BaScAuSe3 in P21/m, (010) surface, 6.1 Å film; LDA (remark: doubtful: it includes the strain energy of another functional's geometry); E_surf: 0.71 J/m^2
Zr2TiN(11-20) in P63/mmc, 7.9 Å film; PBEsol; E_surf: 2.05 J/m^2
YIr2B2(010) in Fddd, 6.9 Å film; HSE12 (remark: doubtful: it includes the strain energy of another functional's geometry); E_surf: 2.14 J/m^2
Zr4AuGa in P4/mcc, (101) surface, 6.3 Å film; PET-OMat-S (machine-learned potential); E_surf: 1.46 J/m^2
Fe2Co in I4/mmm, (110) surface, 5.9 Å film; r²SCAN; E_surf: 2.72 J/m^2
BaSr2Ag6(10-10) in P6/mmm, 7.1 Å film; LDA (remark: doubtful: it includes the strain energy of another functional's geometry); E_surf: 1.01 J/m^2
Pt3Al2(0001) in P63/mmc, 13.0 Å film; HSE12 (remark: doubtful: it includes the strain energy of another functional's geometry); E_surf: 1.19 J/m^2
InGaSe3(010) in Cc, 11.9 Å film; r2SCAN+D3(BJ)-ATM; E_surf: 0.45 J/m^2
V8Ir(100) in I4/mmm, 17.8 Å film; PBEsol; E_surf: 3.22 J/m^2
KInGe2O6(001) in C2/c, 8.2 Å film; r²SCAN; E_surf: 1.22 J/m^2
InMnVF6(11-20) in P312, 8.2 Å film; r²SCAN; E_surf: 0.35 J/m^2
Ca4ZnAl in P4/mmm, (110) surface, 10.4 Å film; WC (remark: doubtful: it includes the strain energy of another functional's geometry); E_surf: 0.67 J/m^2
Co8In(001) in I4/mmm, 5.3 Å film; MACE-MPA-0 (machine-learned potential); E_surf: 2.17 J/m^2
Ti2N2S in Cmc21, (010) surface, 8.9 Å film; PET-MAD-S 1.6 (machine-learned potential); E_surf: 1.27 J/m^2
BaSr2Cu(11-20) in R-3m, 10.9 Å film; SevenNet-l3i5 (machine-learned potential); E_surf: 0.22 J/m^2
beta-Co2As2O7 in C2/m, (110) surface, 9.9 Å film; PET-OMat-S (machine-learned potential) (remark: doubtful: the cells may differ in a second way, such as a distortion that only some of them made, so their differences needn't come from the stated change); E_surf: 0.39 J/m^2
Pd6Cu2Ge in P-62m, (10-10) surface, 6.3 Å film; r2SCAN+D3(BJ)+SOC (remark: doubtful: it includes the strain energy of another functional's geometry); E_surf: 1.99 J/m^2
ZrIrNiAl(110) in F-43m, 8.8 Å film; BEEF-vdW (remark: doubtful: it includes the strain energy of another functional's geometry); E_surf: 1.68 J/m^2
CoNiCuAl3(110) in P4mm, 6.1 Å film; r²SCAN (remark: doubtful: it includes the strain energy of another functional's geometry); E_surf: 1.78 J/m^2
TaGeSb(100) in P4/nmm, 11.1 Å film; HISS+SOC (remark: doubtful: it includes the strain energy of another functional's geometry); E_surf: 1.68 J/m^2
Ca2N2I(010) in C2/c, 8.1 Å film; optPBE-vdW (remark: doubtful: it includes the strain energy of another functional's geometry); E_surf: 0.60 J/m^2
AuAg(001) in Imma, 16.2 Å film; PBEsol; E_surf: 1.17 J/m^2
Cu2GeO3(010) in Cc, 5.3 Å film; vdW-DF2 (remark: doubtful: it includes the strain energy of another functional's geometry); E_surf: 0.69 J/m^2
CaZr5N6(010) in C2/m, 4.9 Å film; HSE06 (remark: doubtful: it includes the strain energy of another functional's geometry); E_surf: 3.46 J/m^2